Simulation summary

amorphous InGaZnO4 cooled from the melt at 3 K/ps, In atom (bonded to 5 O; 3.87 Å from the defect) at interstitial H (charge -1; as a hydroxyl; nearest metals Zn at 2.4 Å, Ga at 2.5 Å, In at 2.6 Å, In at 2.7 Å and Zn at 3.0 Å) | LAK on r²SCAN geometries (remark: such values missed their lab check, which had only other elements; a learned potential made the glass; it may ionize in a larger cell; metals trap two of the electrons, and in HSE06 such forms are almost never as stable as charge +1; includes a lasting rearrangement of the glass) | quadrupole coupling C_Q of ¹¹⁵In 307 MHz
amorphous In-Ga-O with In:Ga = 3:1, In atom (bonded to 6 O; 2.93 Å from the defect) at interstitial H (charge +1; as a hydroxyl; nearest metals In at 2.4 Å, Ga at 2.6 Å, In at 2.7 Å, In at 2.9 Å and Ga at 3.2 Å) | HSE06 on r²SCAN geometries (remark: such values missed their lab check, which had only other elements; a learned potential made the glass) | quadrupole coupling C_Q of ¹¹⁵In 292 MHz
amorphous In-Ga-Zn oxide (In:Ga:Zn = 2:3:1), In atom (bonded to 5 O and 1 H; to 6 O without the defect; 1.86 Å from the defect) at an O vacancy holding one H (charge -1; as H on metal; the missing O was bonded to 2 In and 1 Ga; nearest metals Ga at 1.8 Å, In at 2.2 Å, In at 2.2 Å, Ga at 3.4 Å and In at 3.5 Å) | HSE06 on r²SCAN geometries (remark: such values missed their lab check, which had only other elements; a learned potential made the glass; it may ionize in a larger cell; metals trap two of the electrons, and in HSE06 such forms are almost never as stable as charge +1; includes a lasting rearrangement of the glass) | quadrupole coupling C_Q of ¹¹⁵In -219 MHz
amorphous multicomponent oxide with In, Ga and Zn cations in a mole ratio of 1:2:1, In atom (bonded to 6 O; 3.95 Å from the defect) at an O vacancy (charge +2; the missing O was bonded to 3 Ga; nearest metals Ga at 2.5 Å, Ga at 2.6 Å, Ga at 2.8 Å, Zn at 3.5 Å and Ga at 3.6 Å) | LAK on r²SCAN geometries (remark: such values missed their lab check, which had only other elements; a learned potential made the glass; includes a lasting rearrangement of the glass) | quadrupole coupling C_Q of ¹¹⁵In 195 MHz
amorphous multicomponent oxide with In, Ga and Zn cations in a mole ratio of 4:2:3, In atom (bonded to 5 O at 2.08 to 2.25 Å), sample 5, generated by quenching, no defect introduced | r²SCAN with semicore states (remark: such values missed their lab check, which had only other elements; a learned potential made the glass) | quadrupole coupling C_Q of ¹¹⁵In 370 MHz
amorphous In-Zn oxide (In:Zn = 1:3), In atom (bonded to 5 O; 4.00 Å from the defect) at an O vacancy holding one H (charge +1; as H on metal; the missing O was bonded to 1 In and 3 Zn; nearest metals Zn at 1.9 Å, Zn at 2.0 Å, In at 2.3 Å, Zn at 2.4 Å and Zn at 3.1 Å) | r²SCAN (remark: such values missed their lab check, which had only other elements; a learned potential made the glass) | quadrupole coupling C_Q of ¹¹⁵In 164 MHz | field-gradient asymmetry η 0.63
amorphous multicomponent oxide with In, Ga and Zn cations in a mole ratio of 2:1:1, In atom (bonded to 5 O and 1 H; to 5 O without the defect; 2.08 Å from the defect) at interstitial H (charge -1; as H on metal; nearest metals Ga at 1.8 Å, In at 2.1 Å, Zn at 2.6 Å, Zn at 2.7 Å and In at 3.0 Å) | HSE06 on r²SCAN geometries (remark: such values missed their lab check, which had only other elements; a learned potential made the glass; usually not the lowest form at this charge) | quadrupole coupling C_Q of ¹¹⁵In -182 MHz
amorphous-phase In2O3, In atom (bonded to 5 O; 3.79 Å from the defect) at an O vacancy holding two H (charge 0; as two H on metals; the missing O was bonded to 4 In; nearest metals In at 2.1 Å, In at 2.4 Å, In at 2.7 Å, In at 2.8 Å and In at 3.5 Å) | LAK on r²SCAN geometries (remark: such values missed their lab check, which had only other elements; a learned potential made the glass; includes a lasting rearrangement of the glass) | quadrupole coupling C_Q of ¹¹⁵In 165 MHz
amorphous multicomponent oxide with In, Ga and Zn cations in a mole ratio of 3:1:2, In atom (bonded to 6 O; 3.66 Å from the defect) at an O vacancy holding one H (charge +1; as H on metal; the missing O was bonded to 1 In, 1 Ga and 2 Zn; nearest metals Zn at 2.0 Å, Zn at 2.0 Å, In at 2.5 Å, Ga at 2.9 Å and Ga at 3.2 Å) | HSE06 on r²SCAN geometries (remark: such values missed their lab check, which had only other elements; a learned potential made the glass) | quadrupole coupling C_Q of ¹¹⁵In 295 MHz
amorphous multicomponent oxide with In, Ga and Zn cations in a mole ratio of 3:1:1, In atom (bonded to 5 O; 2.19 Å from the defect) at an O vacancy (charge +2; the missing O was bonded to 2 In and 1 Ga; nearest metals Ga at 1.9 Å, In at 2.2 Å, In at 2.2 Å, In at 3.4 Å and In at 3.8 Å) | r²SCAN (remark: such values missed their lab check, which had only other elements; a learned potential made the glass; includes a lasting rearrangement of the glass) | quadrupole coupling C_Q of ¹¹⁵In -97 MHz | field-gradient asymmetry η 0.80
amorphous In-Zn-O with In:Zn = 2:1, In atom (bonded to 5 O; to 6 O without the defect; 3.35 Å from the defect) at interstitial H (charge -1; as a hydroxyl; nearest metals In at 2.5 Å, In at 2.8 Å, In at 2.8 Å, In at 3.1 Å and In at 3.4 Å) | HSE06 on r²SCAN geometries (remark: such values missed their lab check, which had only other elements; a learned potential made the glass; metals trap two of the electrons, and in HSE06 such forms are almost never as stable as charge +1; includes a lasting rearrangement of the glass) | quadrupole coupling C_Q of ¹¹⁵In 235 MHz
amorphous multicomponent oxide with In, Ga and Zn cations in a mole ratio of 10:1:1, In atom (bonded to 5 O at 2.05 to 2.20 Å), sample 2, generated by quenching, no defect introduced | HSE06 on r²SCAN geometries (remark: such values missed their lab check, which had only other elements; a learned potential made the glass; the sign means little, as η is near 1) | quadrupole coupling C_Q of ¹¹⁵In 224 MHz
amorphous multicomponent oxide with In, Ga and Zn cations in a mole ratio of 2:1:3, In atom (bonded to 6 O; 3.52 Å from the defect) at an O vacancy holding one H (charge -1; as H on metal; the missing O was bonded to 2 In and 1 Zn; nearest metals Zn at 1.8 Å, In at 2.1 Å, In at 2.3 Å, In at 3.3 Å and In at 3.4 Å) | LAK on r²SCAN geometries (remark: such values missed their lab check, which had only other elements; a learned potential made the glass; metals trap two of the electrons, and in HSE06 such forms are almost never as stable as charge +1; includes a lasting rearrangement of the glass) | quadrupole coupling C_Q of ¹¹⁵In -165 MHz
amorphous multicomponent oxide with In, Ga and Zn cations in a mole ratio of 4:1:1, In atom (bonded to 6 O; 3.81 Å from the defect) at interstitial H (charge -1; as a hydroxyl; nearest metals Zn at 2.3 Å, Ga at 2.5 Å, In at 2.5 Å, Zn at 2.7 Å and Ga at 2.8 Å) | LAK on r²SCAN geometries (remark: such values missed their lab check, which had only other elements; a learned potential made the glass; it may ionize in a larger cell; metals trap two of the electrons, and in HSE06 such forms are almost never as stable as charge +1) | quadrupole coupling C_Q of ¹¹⁵In -173 MHz
amorphous multicomponent oxide with In, Ga and Zn cations in a mole ratio of 5:1:3, In atom (bonded to 5 O; 3.76 Å from the defect) at an O vacancy (charge +2; the missing O was bonded to 3 In and 1 Zn; nearest metals In at 2.3 Å, In at 2.7 Å, Zn at 2.7 Å, In at 2.8 Å and In at 3.4 Å) | LAK on r²SCAN geometries (remark: such values missed their lab check, which had only other elements; a learned potential made the glass; includes a lasting rearrangement of the glass) | quadrupole coupling C_Q of ¹¹⁵In -236 MHz
amorphous In-Ga-Zn oxide (In:Ga:Zn = 1:1:2), In atom (bonded to 6 O; 2.53 Å from the defect) at an O vacancy (charge +2; the missing O was bonded to 2 In and 2 Zn; nearest metals In at 2.0 Å, Zn at 2.4 Å, In at 2.5 Å, Zn at 3.2 Å and Zn at 3.3 Å) | LAK on r²SCAN geometries (remark: such values missed their lab check, which had only other elements; a learned potential made the glass; includes a lasting rearrangement of the glass) | quadrupole coupling C_Q of ¹¹⁵In 235 MHz